Calculations on BaCeAs2 (Fd-3m) (temperature: 300) with Boltzmann equation in PET-OMat, on a structure that the potential relaxed and DFT didn't yield a direction-averaged lattice thermal conductivity at 300 K from the phonon BTE with a machine-learning interatomic potential of 5.67 W/mK, a lattice thermal conductivity along the most conductive direction at 300 K from the Boltzmann transport equation with a machine-learned potential of 5.67 W/mK, a min. principal κ$_L$ (300 K, BTE, MLIP) of 5.67 W/mK, a MLIP-based Boltzmann-transport lattice thermal conductivity anisotropy (highest/lowest direction) at 300 K of 1.00, an average isotopically pure lattice thermal conductivity at 300 K (BTE, machine-learning potential) of 5.70 W/mK and an average phonon linewidth-to-frequency ratio at 300 K from the Boltzmann transport equation with a machine-learned interatomic potential of 0.80 %.

With Boltzmann equation in PET-MAD, on a structure that the potential relaxed and DFT didn't, we obtain for monoclinic K$_3$NaCa$_2$Si$_2$S$_8$ (#3) (temperature: 300) a direction-averaged lattice thermal conductivity at 300 K from the phonon BTE with a machine-learning interatomic potential of 0.90 W/mK, a lattice thermal conductivity along the most conductive direction at 300 K from the Boltzmann transport equation with a machine-learned potential of 1.22 W/mK, a min. principal κ$_L$ (300 K, BTE, MLIP) of 0.50 W/mK, a MLIP-based Boltzmann-transport lattice thermal conductivity anisotropy (highest/lowest direction) at 300 K of 2.42, an average isotopically pure lattice thermal conductivity at 300 K (BTE, machine-learning potential) of 0.92 W/mK and an average phonon linewidth-to-frequency ratio at 300 K from the Boltzmann transport equation with a machine-learned interatomic potential of 4.13 %.

Calculations on InAlO3 (P63/mmc) (temperature: 300) with Boltzmann equation in PET-MAD, on a structure that the potential relaxed and DFT didn't yield a direction-averaged lattice thermal conductivity at 300 K from the phonon BTE with a machine-learning interatomic potential of 28.88 W/mK, a lattice thermal conductivity along the most conductive direction at 300 K from the Boltzmann transport equation with a machine-learned potential of 31.59 W/mK, a min. principal κ$_L$ (300 K, BTE, MLIP) of 23.47 W/mK, a MLIP-based Boltzmann-transport lattice thermal conductivity anisotropy (highest/lowest direction) at 300 K of 1.35, an average isotopically pure lattice thermal conductivity at 300 K (BTE, machine-learning potential) of 28.99 W/mK and an average phonon linewidth-to-frequency ratio at 300 K from the Boltzmann transport equation with a machine-learned interatomic potential of 1.01 %.

With Boltzmann equation in PET-MAD, on a structure that the potential relaxed and DFT didn't, we obtain for cubic Ba$_2$ScTaO$_6$ (#225) (temperature: 300) a direction-averaged lattice thermal conductivity at 300 K from the phonon BTE with a machine-learning interatomic potential of 7.68 W/mK, a lattice thermal conductivity along the most conductive direction at 300 K from the Boltzmann transport equation with a machine-learned potential of 7.68 W/mK, a min. principal κ$_L$ (300 K, BTE, MLIP) of 7.68 W/mK, a MLIP-based Boltzmann-transport lattice thermal conductivity anisotropy (highest/lowest direction) at 300 K of 1.00, an average isotopically pure lattice thermal conductivity at 300 K (BTE, machine-learning potential) of 7.71 W/mK and an average phonon linewidth-to-frequency ratio at 300 K from the Boltzmann transport equation with a machine-learned interatomic potential of 1.84 %.

Calculations on CuPd3O4 (Cmmm) (temperature: 300) with Boltzmann equation in PET-MAD, on a structure that the potential relaxed and DFT didn't yield a direction-averaged lattice thermal conductivity at 300 K from the phonon BTE with a machine-learning interatomic potential of 44.90 W/mK, a lattice thermal conductivity along the most conductive direction at 300 K from the Boltzmann transport equation with a machine-learned potential of 53.49 W/mK, a min. principal κ$_L$ (300 K, BTE, MLIP) of 35.73 W/mK, a MLIP-based Boltzmann-transport lattice thermal conductivity anisotropy (highest/lowest direction) at 300 K of 1.50, an average isotopically pure lattice thermal conductivity at 300 K (BTE, machine-learning potential) of 48.46 W/mK and an average phonon linewidth-to-frequency ratio at 300 K from the Boltzmann transport equation with a machine-learned interatomic potential of 0.61 %.

Calculations on tetragonal Hf$_4$Zr$_6$Rh$_9$AuGe$_2$Bi$_8$ (#81) (temperature: 300) with Boltzmann equation in PET-MAD, on a structure that the potential relaxed and DFT didn't yield a direction-averaged lattice thermal conductivity at 300 K from the phonon BTE with a machine-learning interatomic potential of 4.66 W/mK, a lattice thermal conductivity along the most conductive direction at 300 K from the Boltzmann transport equation with a machine-learned potential of 5.36 W/mK, a min. principal κ$_L$ (300 K, BTE, MLIP) of 4.31 W/mK, a MLIP-based Boltzmann-transport lattice thermal conductivity anisotropy (highest/lowest direction) at 300 K of 1.24, an average isotopically pure lattice thermal conductivity at 300 K (BTE, machine-learning potential) of 4.67 W/mK and an average phonon linewidth-to-frequency ratio at 300 K from the Boltzmann transport equation with a machine-learned interatomic potential of 0.66 %.

With Boltzmann equation in PET-OMat, on a structure that the potential relaxed and DFT didn't, we obtain for orthorhombic Na$_2$PbNiO$_4$ (#20) (temperature: 300) a direction-averaged lattice thermal conductivity at 300 K from the phonon BTE with a machine-learning interatomic potential of 3.59 W/mK, a lattice thermal conductivity along the most conductive direction at 300 K from the Boltzmann transport equation with a machine-learned potential of 3.85 W/mK, a min. principal κ$_L$ (300 K, BTE, MLIP) of 3.16 W/mK, a MLIP-based Boltzmann-transport lattice thermal conductivity anisotropy (highest/lowest direction) at 300 K of 1.22, an average isotopically pure lattice thermal conductivity at 300 K (BTE, machine-learning potential) of 3.59 W/mK and an average phonon linewidth-to-frequency ratio at 300 K from the Boltzmann transport equation with a machine-learned interatomic potential of 2.80 %.

Calculations on Ag2CdSiTe4 (I-42m) (temperature: 300) with Boltzmann equation in PET-MAD, on a structure that the potential relaxed and DFT didn't yield a direction-averaged lattice thermal conductivity at 300 K from the phonon BTE with a machine-learning interatomic potential of 1.34 W/mK, a lattice thermal conductivity along the most conductive direction at 300 K from the Boltzmann transport equation with a machine-learned potential of 1.37 W/mK, a min. principal κ$_L$ (300 K, BTE, MLIP) of 1.26 W/mK, a MLIP-based Boltzmann-transport lattice thermal conductivity anisotropy (highest/lowest direction) at 300 K of 1.09, an average isotopically pure lattice thermal conductivity at 300 K (BTE, machine-learning potential) of 1.36 W/mK and an average phonon linewidth-to-frequency ratio at 300 K from the Boltzmann transport equation with a machine-learned interatomic potential of 3.91 %.

Calculations on tetragonal CdZnO$_2$ (#115) (temperature: 300) with Boltzmann equation in PET-MAD, on a structure that the potential relaxed and DFT didn't yield a direction-averaged lattice thermal conductivity at 300 K from the phonon BTE with a machine-learning interatomic potential of 19.49 W/mK, a lattice thermal conductivity along the most conductive direction at 300 K from the Boltzmann transport equation with a machine-learned potential of 22.34 W/mK, a min. principal κ$_L$ (300 K, BTE, MLIP) of 13.80 W/mK, a MLIP-based Boltzmann-transport lattice thermal conductivity anisotropy (highest/lowest direction) at 300 K of 1.62, an average isotopically pure lattice thermal conductivity at 300 K (BTE, machine-learning potential) of 20.75 W/mK and an average phonon linewidth-to-frequency ratio at 300 K from the Boltzmann transport equation with a machine-learned interatomic potential of 0.98 %.

Calculations on monoclinic Lu$_2$IBr$_5$ (#9) (temperature: 300) with Boltzmann equation in PET-MAD, on a structure that the potential relaxed and DFT didn't yield a direction-averaged lattice thermal conductivity at 300 K from the phonon BTE with a machine-learning interatomic potential of 0.69 W/mK, a lattice thermal conductivity along the most conductive direction at 300 K from the Boltzmann transport equation with a machine-learned potential of 1.00 W/mK, a min. principal κ$_L$ (300 K, BTE, MLIP) of 0.42 W/mK, a MLIP-based Boltzmann-transport lattice thermal conductivity anisotropy (highest/lowest direction) at 300 K of 2.39, an average isotopically pure lattice thermal conductivity at 300 K (BTE, machine-learning potential) of 0.69 W/mK and an average phonon linewidth-to-frequency ratio at 300 K from the Boltzmann transport equation with a machine-learned interatomic potential of 2.74 %.

Calculations on CaCo2O4 (P21/m) (temperature: 300) with Boltzmann equation in PET-MAD, on a structure that the potential relaxed and DFT didn't yield a direction-averaged lattice thermal conductivity at 300 K from the phonon BTE with a machine-learning interatomic potential of 26.54 W/mK, a lattice thermal conductivity along the most conductive direction at 300 K from the Boltzmann transport equation with a machine-learned potential of 34.80 W/mK, a min. principal κ$_L$ (300 K, BTE, MLIP) of 12.72 W/mK, a MLIP-based Boltzmann-transport lattice thermal conductivity anisotropy (highest/lowest direction) at 300 K of 2.74, an average isotopically pure lattice thermal conductivity at 300 K (BTE, machine-learning potential) of 26.93 W/mK and an average phonon linewidth-to-frequency ratio at 300 K from the Boltzmann transport equation with a machine-learned interatomic potential of 0.55 %.

With Boltzmann equation in PET-MAD, on a structure that the potential relaxed and DFT didn't, we obtain for TlGaAl2S5 (Pna21) (temperature: 300) a direction-averaged lattice thermal conductivity at 300 K from the phonon BTE with a machine-learning interatomic potential of 0.46 W/mK, a lattice thermal conductivity along the most conductive direction at 300 K from the Boltzmann transport equation with a machine-learned potential of 0.62 W/mK, a min. principal κ$_L$ (300 K, BTE, MLIP) of 0.35 W/mK, a MLIP-based Boltzmann-transport lattice thermal conductivity anisotropy (highest/lowest direction) at 300 K of 1.78, an average isotopically pure lattice thermal conductivity at 300 K (BTE, machine-learning potential) of 0.47 W/mK and an average phonon linewidth-to-frequency ratio at 300 K from the Boltzmann transport equation with a machine-learned interatomic potential of 6.00 %.